DFT results

LaCaCsCl6 (P312)
functional: HSE06+BSE
remark: doubtful
lowest direct exciton binding energy: 2.319 eV
lowest dipole-allowed exciton energy: 4.770 eV
refractive index n at 589 nm with electron-hole interaction: 1.696

tetragonal KN3 (I4/mcm), -3% uniaxial strain along [100], other dimensions held
functional: G0W0+BSE
lowest direct exciton binding energy: 2.943 eV
refractive index n at 589 nm with electron-hole interaction: 1.613

ZrKF5 (Immm)
functional: HSE06+BSE
lowest direct exciton binding energy: 3.661 eV
lowest dipole-allowed exciton energy: 6.809 eV
refractive index n at 589 nm with electron-hole interaction: 1.449

Mg2PN3 (Cmc21)
functional: G0W0+BSE
lowest direct exciton binding energy: 0.735 eV
refractive index n at 589 nm with electron-hole interaction: 2.046

H5NI2 (Imm2)
functional: HSE06+BSE
lowest direct exciton binding energy: 1.007 eV
lowest dipole-allowed exciton energy: 3.721 eV
refractive index n at 589 nm with electron-hole interaction: 2.080

GaTl2NaF6 (P-3m1)
functional: HSE06+BSE
lowest direct exciton binding energy: 1.208 eV
lowest dipole-allowed exciton energy: 4.912 eV
refractive index n at 589 nm with electron-hole interaction: 1.798

AgTaF6 (P42/mcm)
functional: G0W0+BSE
lowest direct exciton binding energy: 2.620 eV
lowest dipole-allowed exciton energy: 6.466 eV
refractive index n at 589 nm with electron-hole interaction: 1.536

ZrLa2MgO6 (R-3)
functional: HSE06+BSE
remark: doubtful
lowest direct exciton binding energy: 0.696 eV
lowest dipole-allowed exciton energy: 5.511 eV
refractive index n at 589 nm with electron-hole interaction: 2.154

GeTiO4 (Cc), biaxial ε∥ = +2%, (100) plane
functional: G0W0+BSE
remark: doubtful: the cells may differ in a second way, such as a distortion that only some of them made, so their differences needn't come from the stated change
lowest direct exciton binding energy: 2.037 eV
lowest dipole-allowed exciton energy: 5.222 eV

Na2ClBr (R-3m)
functional: HSE06+BSE
lowest direct exciton binding energy: 0.710 eV
lowest dipole-allowed exciton energy: 4.759 eV
refractive index n at 589 nm with electron-hole interaction: 1.840

BaHOBr (P6_3mc), using the SrHOBr cell parameters
functional: HSE06+BSE
lowest direct exciton binding energy: 0.825 eV
refractive index n at 589 nm with electron-hole interaction: 1.946

CsBr (cesium bromide) (P6_3/mmc), wurtzite starting geometry
functional: G0W0+BSE
lowest direct exciton binding energy: 1.212 eV
lowest dipole-allowed exciton energy: 5.775 eV
refractive index n at 589 nm with electron-hole interaction: 1.560
experiment: CsBr (Pm-3m): refractive index = 1.66 (typical value)

HfScYMgO6 (R3)
functional: HSE06+BSE
lowest direct exciton binding energy: 1.067 eV
lowest dipole-allowed exciton energy: 5.360 eV
refractive index n at 589 nm with electron-hole interaction: 2.084

Rb3GaP2O8 (C2/m)
functional: HSE06+BSE
lowest direct exciton binding energy: 1.138 eV
refractive index n at 589 nm with electron-hole interaction: 1.702

LaTaO4 (C2/c)
functional: HSE06+BSE
remark: doubtful
lowest direct exciton binding energy: 0.856 eV
lowest dipole-allowed exciton energy: 5.001 eV
refractive index n at 589 nm with electron-hole interaction: 2.163

Na4BrF3 (Pm-3m)
functional: HSE06+BSE
lowest direct exciton binding energy: 1.414 eV
lowest dipole-allowed exciton energy: 5.439 eV
refractive index n at 589 nm with electron-hole interaction: 1.572